* ZnCaGe2O6 (space group C2/c, monoclinic), T = 600 K: DFT-r2SCAN lattice thermal conductivity along the a axis within a single 100 nm grain 2.2 W m-1 K-1, κL along b in a single 100 nm grain 2.2 W m-1 K-1, κL ∥ c (within one 100 nm grain) 3.2 W m-1 K-1
* β-K2Te2 (space group P63/mmc), at 300 K: r²SCAN+rVV10 lattice thermal conductivity along the a axis within a single 100 nm grain 0.53 W m-1 K-1, κL along b in a single 100 nm grain 0.53 W m-1 K-1, κL ∥ c (within one 100 nm grain) 0.38 W m-1 K-1
* FeYBa2O5 (space group P2_1/c, monoclinic), T = 300 K: r²SCAN+U lattice thermal conductivity along the a axis within a single 100 nm grain 1.5 W m-1 K-1, κL along b in a single 100 nm grain 1.6 W m-1 K-1, κL ∥ c (within one 100 nm grain) 1.3 W m-1 K-1
* AlCuGeSe4 (space group I-4, tetragonal), T = 300 K: DFT-r2SCAN lattice thermal conductivity along the a axis within a single 100 nm grain 3.2 W m-1 K-1, κL along b in a single 100 nm grain 3.2 W m-1 K-1, κL ∥ c (within one 100 nm grain) 3.4 W m-1 K-1